Simulation summary

Task: estimate the SOGGA result for Sn2Cd2Se3Te (C2/m).
Answer: volume per atom 25 A^3/atom

Task: estimate the MACE-MPA-0 (machine-learned potential) result for Ag2GeS2Te (Cmc21, orthorhombic).
Answer: volume per atom 26 A^3/atom

Q: What does PET-OMat-S (machine-learned potential) give for monoclinic AlNbO4 (C2/m) (-0.8% uniaxial strain along [010])?
A: The volume per atom is 12 A^3/atom.

Q: What does EAM (force field) give for TiCo5 (Cm) (+0.75% biaxial strain in the (010) plane)?
A: The volume per atom is 12 A^3/atom.